Calculated properties

Within r2SCAN meta-GGA, tetragonal hafnium zirconium niobium hydride Hf2Zr2Nb3H [I-4m2] is found to have a volume of 18.6 Å³/atom.
monoclinic B4 C6 Li5 [C2/m] was studied in r2SCAN+rVV10, where its highest plasma frequency equals 4.06 eV and its ratio of the highest to the middle plasma frequency equals 1.1.
C49 ZrSi2 was studied in DFT (PBEsol), where its magnetic moment equals 0.00 μB/atom.
Within HSE06 hybrid DFT, tetragonal Au2 C4 N4 Pb1 [I4/mmm] is found to have a computed least direct gap of 1.66 eV.
cubic gold cadmium antimonide AuCdSb [F-43m] was studied in isotropic Eliashberg theory in PBEsol, where its superconducting temperature by isotropic Eliashberg theory equals 0.2 K.
Within r2SCAN meta-GGA, tetragonal lanthanum ruthenium silicide LaRuSi3 [I4mm] is found to have a phonon-limited resistivity at 300 K along the best direction in r2SCAN of 20.64 μΩ cm, a ratio of the highest to the lowest resistivity by direction in r2SCAN of 1.55, a phonon-limited resistivity at 77 K by Ziman's formula in r2SCAN of 3.37 μΩ cm, a rise of the phonon-limited resistivity with temperature at 300 K in r2SCAN of 0.382 % per K, a Drude lifetime of the electrons at 300 K in r2SCAN of 9.9 fs and a plasma energy in r2SCAN of 4.28 eV.
Within the Bethe-Salpeter equation (on r2SCAN's bands), tetragonal Cl4 K2 N1 Re1 [P4mm] is found to have a binding energy of the lowest singlet exciton by the Bethe-Salpeter equation of 1.659 eV and a height of the lowest singlet exciton above the lowest triplet of 453.0 meV.
ZrVO3(PO4) [R-3] was studied in r2SCAN meta-GGA (remark: without LO-TO splitting), where its highest zone-center phonon equals 1220 cm-1.